Computed values

According to PET-OMat-S (machine-learned potential), Sc3P2Bi in P6_3/mmc, hexagonal has an elastic constant C44 of 56.68 GPa, a Poisson's ratio (Hill average) of 0.267, a longitudinal speed of sound in a polycrystal of 5.064 km/s, a transverse speed of sound in a polycrystal of 2.856 km/s and an elastic Debye temperature of 341.4 K.